Calculated properties

Crystal & Symmetry & Method & Bulk modulus [GPa] & lab value \\
\hline
orthorhombic CdB₂O₄ & Cccm & HSE06 & 130 & - \\
rhombohedral InGa₄PBi₄ & R3m & PET-OMat-S (machine-learned potential) & 36 & - \\
monoclinic PbSrBa₂S₄ & P2/m & PET-MAD-S 1.6 (machine-learned potential) & 49 & - \\
trigonal HfSi₂S₆ & P-31m & rev-vdW-DF2 & 41 & - \\
CsCdYF6 & P312 & HSE06 & 23 & - \\
monoclinic ordered PbZr₀.₅Ti₀.₅O₃ & Cm & MACE-MPA-0 (machine-learned potential) & 96 & PbZr0.5Ti0.5O3 (alloy): bulk modulus = 76 GPa (ceramic, sample possibly porous) \\
Ba2ZnCdSn2 & C2/m & MACE-MPA-0 (machine-learned potential) & 31 & - \\
rhombohedral BiIn₂RbI₆ & R3 & HISS & 10 & - \\
tetragonal ordered Cd₀.₅Hg₀.₅Se & I-42d & PET-OMAD-S (machine-learned potential) & 51 & - \\
tetragonal AlLa₂CaO & P4/mmm & PBEsol & 67 & - \\
rhombohedral GaAl₂B₆ & R-3m & PET-MAD-S 1.6 (machine-learned potential) & 183 & - \\
tetragonal ZnNb₂Ta₃ & P4/mmm & PBEsol & 187 & - \\